Computed values

V₄Cr₂N₃ (C2) by DFT (r2SCAN) -> density of states within about 0.2 eV of the Fermi level 0.814 states/eV per atom, shear modulus (Hill average) 147.8 GPa, Young's modulus (Hill average) 380.1 GPa, Poisson's ratio (Hill average) 0.285, longitudinal speed of sound in a polycrystal 8.749 km/s, transverse speed of sound in a polycrystal 4.793 km/s
Mo₃WGe₈ (Immm) by DFT-PBEsol -> density of states within about 0.4 eV of the Fermi level 0.262 states/eV per atom, highest zone-centre vibration of the computed cell 265.8 cm⁻¹, energy of mixing from WGe2 and MoGe2 in the I4/mmm structure -0.990 meV/atom
zircon-type yttrium vanadate by HSE06+BSE -> binding energy of the lowest direct exciton 1.082 eV, energy of the lowest bright exciton 3.894 eV, refractive index at 589 nm with excitons 2.122 [experimental value: refractive index 1.97 (at 800 nm)]
Ir4Pd2In5Ga (I4/mmm) by SCAN -> density of states within about 0.4 eV of the Fermi level 0.232 states/eV per atom
tungsten(IV) selenide (P6₃mc) by r2SCAN+D3(BJ) -> formation energy -0.6 eV/atom [experimental value: WSe2 (P63/mmc): formation enthalpy -185.3 kJ/mol (298 K)]
Cu₃Al₅ (P2/m) by EAM (force field) (remark: doubtful: it relaxed to a cell whose proportions differ from the given one's by over 8%) -> volume 15 Å³/atom
orthorhombic stannous sulfide (Pnma) by DD-RSH-CAM (remark: doubtful: the result may owe much to the strain of another method's geometry) -> calculated band gap 1.3 eV [experimental value: band gap 1.08 eV (orthorhombic, single crystal, 300 K, indirect, optical absorption)]
dihafnium sulfide (P-3m1) by AM05 -> density of states within about 0.2 eV of the Fermi level 0.273 states/eV per atom, mean Fermi velocity 4.982 10⁵ m/s